When a Ga atom (bonded to 4 O; 3.81 Å from the defect) at an O vacancy holding one H (charge -1; as H on metal; the missing O was bonded to 3 In and 1 Ga; nearest metals In at 1.6 Å, In at 1.8 Å, In at 2.2 Å, Zn at 3.5 Å and Ga at 3.6 Å) in InGaZnO4 with an amorphous structure is calculated with r2SCAN (remark: not checked against measurements; a learned potential made the glass; metals trap two of the electrons, and in HSE06 such forms are almost never as stable as charge +1; without the cell's charged background, about 0.2 eV higher per unit of positive charge; with the core hole its sign may differ), the initial-state Ga 1s binding-energy shift (relative to its element's mean in the defect-free film) is 0.01 eV and the initial-state Ga 1s binding-energy shift (relative to the same atom without the defect) is 0.02 eV.